Computed values

rev-vdW-DF2 predicts that the elementary step cyclo[CH(O)CHCHCHCH]* + O* -> cyclo[CCHCH(O)CHCH]* + OH* on the Ru(10-11) surface has a C–H distance in the transition state, breaking bond of 1.50 Å, a TS H···O distance (bond formation) of 1.19 Å, a magnitude of the TS imaginary frequency with the slab atoms held fixed of 1481 1/cm, a net charge on the adsorbate at the saddle point (Bader partitioning) of -1.68 e and a zero-point energy contribution to the forward activation barrier of -0.18 eV.
rev-vdW-DF2 predicts that the loss of one H atom from adsorbed CH3C(CH2)CH3 to the N/Ti-terminated TiN(100) surface, leaving CH3C(CH2)CH2* and H* has a C–H distance in the transition state, breaking bond of 1.49 Å, a magnitude of the TS imaginary frequency with the slab atoms held fixed of 1214 1/cm, a net charge on the adsorbate at the saddle point (Bader partitioning) of -0.17 e and a zero-point energy contribution to the forward activation barrier of -0.14 eV.
rev-vdW-DF2 gives the reaction RhCp(CO)2* → Rh(cyclo[CCHCHCHCH])(CO)2* + H* on Rh(111) precovered with 5.7 CO per nm² (surface cell area 1.57 nm²) (remark: the barrier may be too high, as the path starts above the reactants' lowest state) a C–H distance in the transition state, breaking bond of 1.63 Å, a magnitude of the TS imaginary frequency with the slab atoms held fixed of 686 1/cm, a net charge on the adsorbate at the saddle point (Bader partitioning) of -0.15 e and a zero-point energy contribution to the forward activation barrier of -0.24 eV.
rev-vdW-DF2 gives the reaction Nb(N(CH3)2)* → Nb(CH3NCH2)* + H* on Si-terminated NbSi2(10-12) (remark: the barrier may be too low, as DFT didn't follow the whole path) a C–H distance in the transition state, breaking bond of 1.77 Å, a magnitude of the TS imaginary frequency with the slab atoms held fixed of 693 1/cm, a net charge on the adsorbate at the saddle point (Bader partitioning) of 0.52 e and a zero-point energy contribution to the forward activation barrier of -0.17 eV.
rev-vdW-DF2 predicts that the reaction CH3CH(CH3)NC(CH3)(O)NCH(CH3)CH3* + O* → CH3CH(CH3)NC(CH3)(O)NC(CH3)CH3* + OH* on Co(0001) has a C–H distance in the transition state, breaking bond of 1.51 Å, a TS H···O distance (bond formation) of 1.25 Å, a magnitude of the TS imaginary frequency with the slab atoms held fixed of 1508 1/cm, a net charge on the adsorbate at the saddle point (Bader partitioning) of -2.14 e and a zero-point energy contribution to the forward activation barrier of -0.19 eV.
rev-vdW-DF2 gives the reaction Mo((CH3)3CN)2(N(CH3)2)2* → Mo(CH3C(CH2)(CH3)N)((CH3)3CN)(N(CH3)2)2* + H* on Mo(110) precovered with 4.6 O per nm² (surface cell area 1.75 nm²) a C–H distance in the transition state, breaking bond of 1.62 Å, a magnitude of the TS imaginary frequency with the slab atoms held fixed of 1031 1/cm, a net charge on the adsorbate at the saddle point (Bader partitioning) of -1.63 e and a zero-point energy contribution to the forward activation barrier of -0.15 eV.
rev-vdW-DF2 gives Ir(CH2CHCH2)* dissociation to Ir(CH2CHCH)* + H* at the (211) surface of iridium a C–H distance in the transition state, breaking bond of 1.59 Å, a magnitude of the TS imaginary frequency with the slab atoms held fixed of 808 1/cm, a net charge on the adsorbate at the saddle point (Bader partitioning) of -0.11 e and a zero-point energy contribution to the forward activation barrier of -0.16 eV.
rev-vdW-DF2 predicts that the reaction CH2NH* → CHNH* + H* on Hf/N-terminated HfN(100) (remark: the program warned about an electronic state) has a C–H distance in the transition state, breaking bond of 1.71 Å, a magnitude of the TS imaginary frequency with the slab atoms held fixed of 673 1/cm, a net charge on the adsorbate at the saddle point (Bader partitioning) of -1.14 e and a zero-point energy contribution to the forward activation barrier of -0.12 eV.
rev-vdW-DF2 gives H atom transfer from adsorbed CH2CH to the Al-terminated θ-CuAl2(001) surface, leaving C2H2* a C–H distance in the transition state, breaking bond of 1.82 Å, a magnitude of the TS imaginary frequency with the slab atoms held fixed of 592 1/cm, a net charge on the adsorbate at the saddle point (Bader partitioning) of -2.28 e and a zero-point energy contribution to the forward activation barrier of -0.16 eV.